Computed values

Task: estimate the r²SCAN result for Al₂Sc₂YN₅ [R3m].
Answer: CBM effective mass 0.33 m_e

Task: estimate the SevenNet-l3i5 (machine-learned potential) result for Zn₂AgAuNa₂ [P-6m2] (remark: doubtful: it relaxed to a cell whose proportions differ from the given one's by over 8%).
Answer: Voigt–Reuss–Hill shear modulus 10.50 GPa, Hill Young's modulus E_H 28.66 GPa, C11 79.43 GPa, C12 45.28 GPa, C13 34.95 GPa and C33 27.23 GPa

Q: What does PET-OMat-S (machine-learned potential) give for Cu₆PtPd [Fm-3m]?
A: The mean atomic volume is 12.8 Å^3/atom.

Q: What does PBE give for PbMgCa₂Ge₂ [P-4m2] ((110) plane strained biaxially by +1.2%)?
A: The lattice parameter a is 5.062 Å, the c-axis length is 6.897 Å, the mass density is 4.294 g/cm^3, the mean NN distance is 3.054 Å, the shortest Ca–neighbor distance in the first coordination shell is 3.090 Å and the maximum first-shell bond length around calcium is 3.612 Å.